DFT results

## NbGa11La6O28 [C2, #5]
r²SCAN, of the electrons alone, at long wavelengths results
refr. index: 1.980
birefringence Δn: 0.026

## SmCuSn [P63/mmc]
r2SCAN meta-GGA results
second-largest principal plasma energy ħω_p as a fraction of the largest: 1
total solar absorptance of a smooth, flat surface: 49 %
light transmittance τ_v of a layer of thickness 10 nm under daylight illumination: 41 %
−ε_1/ε_2 at 250 nm: 0.219
reflectivity R(λ = 250 nm): 48 %
absolute reflectance anisotropy between polarizations at 250 nm: 9 points

## Ti2SnO6 [P-31m]
r2SCAN meta-GGA results
density: 5.32 g/cm³
energy above the convex hull of competing phases: 45 meV per atom
cohesive energy: 6.07 eV per atom

## ZrLa2O5 [Pnma, #62]
HSE06 hybrid DFT results
theoretical E_g^dir: 5.26 eV
theoretical band-gap energy (incl. SOC): 5.25 eV
density: 5.99 g/cm³
energy above the convex hull of competing phases: 21 meV per atom